DFT results

Compound; Symmetry; System; Functional; Remark; Result
Sn4Se4S; Cm; -; PBEsol+D3(BJ); doubtful: it includes the strain energy of another functional's geometry; energy of mixing from Sn4S5 and Sn4Se5 in the I4/m structure 4.469 meV/atom
ordered InSe0.75S0.25; P2/m; -; PET-OMAD-S+D3(BJ) (machine-learned potential); -; formation energy -0.5 eV per atom
AuRuIr2Ca2; C2/m; -; r2SCAN; -; "density 11.49 g/cm³; mean distance to the nearest neighbour 2.781 Å; mean distance from Au to its 12 nearest neighbours 2.928 Å; mean distance from Ru to its 12 nearest neighbours 2.925 Å"
W2Ta5 (0001); R-3m; 6.5 Å slab; EAM (force field); -; surface energy 2.7 J/m²
Cu4Y3LaS4Te4; P1; -; HSE06; -; "shear modulus (Hill average) 29.45 GPa; Young's modulus (Hill average) 76.94 GPa; energy of mixing from YCuSTe and LaCuSTe in the P21/c structure 2.574 meV/atom; Poisson's ratio (Hill average) 0.306; longitudinal speed of sound in a polycrystal 4.162 km/s; transverse speed of sound in a polycrystal 2.200 km/s"
D022 vanadium trialuminide (100); -; 7.5 Å slab; r2SCAN; doubtful: it includes the strain energy of another functional's geometry; surface energy 2.0 J/m²
Fe7Hf2; C2/m; neutral Fe monovacancy (V_Fe) (site 1 of 3), 36 atoms/cell; PBEsol; -; "mean outward shift of the defect site's first shell of neighbours -0.055 Å; largest shift of a host atom 0.087 Å"
PdMg2O4; Cmmm; S atom occupying an O lattice site (S_O) (4-fold site), doped with 6.25% sulfur; HSE06; -; "computed widest gap near the Fermi level 2.728 eV; computed gap between filled and empty levels 2.728 eV"
AlScY2O6; R-3; Ti atom occupying a Sc lattice site (Ti_Sc), site fraction 1/4; r2SCAN; -; substitution energy 1.6 eV
Hg2ZnSTe2; Cm; Se substituting for Te (site 2 of 4), 1 in 12; SevenNet-0 (machine-learned potential); -; substitution energy -0.2 eV
SnTi2TaSe8; P3m1; -; rVV10; -; bulk modulus 38 GPa
Co6Al7Ga; Pm; -; r²SCAN+rVV10; -; computed band gap 0.0 eV